Computed values

C15b MgCu4Sn by r²SCAN+rVV10 => density of states within about 0.2 eV of the Fermi energy 0.142 states/eV per atom
IrZn2Ge (space group P63/mmc) by r²SCAN+rVV10 => density of states within about 0.2 eV of the Fermi energy 0.183 states/eV per atom
SrCuP (space group P6_3/mmc) by optB88-vdW => density of states within about 0.2 eV of the Fermi energy 0.064 states/eV per atom
TiTaS3Se (space group P3m1), on the lattice of HfTaS3Se by r²SCAN+rVV10 => density of states within about 0.2 eV of the Fermi energy 0.452 states/eV per atom
PtSi2 (space group Pnnm) by DFT (PBEsol) => density of states within about 0.2 eV of the Fermi energy 0.317 states/eV per atom
TaNbN (space group P-3m1) by rVV10 => density of states within about 0.2 eV of the Fermi energy 0.456 states/eV per atom
Sc4BiSb3 (space group Cmmm) by HSE06 hybrid DFT => density of states within about 0.2 eV of the Fermi energy 0.104 states/eV per atom, Hill shear modulus 39.74 GPa, aggregate Young's modulus Y (VRH) 100.2 GPa, ν_H 0.261, polycrystalline longitudinal elastic wave velocity v_l 4.486 km/s, transverse acoustic velocity v_T in polycrystalline form 2.553 km/s
MgScPtAu (space group F-43m), on the lattice of MgScPtCu by DFT-LDA => density of states within about 0.2 eV of the Fermi energy 0.424 states/eV per atom, Fermi velocity averaged over the Fermi surface 8.897 10⁵ m/s
LaMnAs (space group P4/nmm) by rVV10+SOC => density of states within about 0.2 eV of the Fermi energy 0.635 states/eV per atom, largest atomic spin magnetic moment 1.703 μ_B, largest orbital moment magnitude on any atom 0.023 μ_B
LaZn4In (space group Cmmm) by HSE03 => density of states within about 0.2 eV of the Fermi energy 0.250 states/eV per atom
Ti3MoSi2Ge2 (space group Pmm2) by DFT (PBEsol) => density of states within about 0.2 eV of the Fermi energy 0.544 states/eV per atom, Hill shear modulus 72.91 GPa, aggregate Young's modulus Y (VRH) 188.7 GPa, ν_H 0.294, polycrystalline longitudinal elastic wave velocity v_l 6.409 km/s, transverse acoustic velocity v_T in polycrystalline form 3.463 km/s
ZrNiSb (space group P6_3mc), on the lattice of TiNiSb by vdW-DF3-opt2 => density of states within about 0.2 eV of the Fermi energy 0.492 states/eV per atom
In2BNP2 (space group Cm), -2.25% uniaxial strain along [001] by AM05 => density of states within about 0.2 eV of the Fermi energy 0.037 states/eV per atom
In3NAsSb (space group P3m1), -1% uniaxial strain along [1-100] by HSE06 hybrid DFT => density of states within about 0.2 eV of the Fermi energy 0.128 states/eV per atom
Ta3Au (space group Cmmm) by revTPSS => density of states within about 0.2 eV of the Fermi energy 0.766 states/eV per atom, Fermi velocity averaged over the Fermi surface 4.031 10⁵ m/s
B4N2PAs (space group P3m1), +1.5% shear strain between [11-20] and [0001] by DFT-LDA => density of states within about 0.2 eV of the Fermi energy 0.063 states/eV per atom